First-principles data

amorphous MgSiO3, reaction Si-O + H2O → Si-OH + H-O of one molecule with one Si-O bond, at one 1.6 Å bond picked for a low transition state, with the attacked Si bonded to 4 O, and the leaving O to 1 Si and 3 Mg at angles of 116°, 118° and 139° to the bond, in the product by r2SCAN+rVV10 (remark: a learned potential made the glass; other bonds change too; the attacked bond doesn't fully break) -> net Bader charge of the silicon atom under attack 3.23 e, Bader charge on the leaving O atom -1.55 e, AIM charge on the oxygen atom from the reactant molecule -1.44 e, QTAIM charge of the transferred H atom 0.64 e
InGaZnO4 quenched into the amorphous state at 3 K ps⁻¹, O atom (bonded to 1 In, 1 Ga and 2 Zn at 1.89 to 2.08 Å), melt-quench model no. 5, without defects by r2SCAN with semicore states (remark: such values missed their lab check; a learned potential made the glass) -> C_Q(¹⁷O) 3.49 MHz
Ru(C6H6)(chd) adsorbed on Ru(0001) precovered with 7.5 NH per nm², 1.59 nm² cell, chd: 1,3-cyclohexadiene by r2SCAN+rVV10//rev-vdW-DF2 (remark: the same calculation in rev-vdW-DF2 missed its lab check on clean surfaces) -> binding energy to the surface (negative if bound) -1.10 eV
near-interface Ge dangling-bond defect backed by one Ge and two Si at SiO2 on relaxed Si0.5Ge0.5(001), within Si0.5Ge0.5, 1.4 Å from interface no. 1 by TASK (remark: one site in one model; the same calculation in HSE06 failed its lab check on Si and SiC) -> effective Hubbard correlation energy U of the defect at charge 0 0.75 eV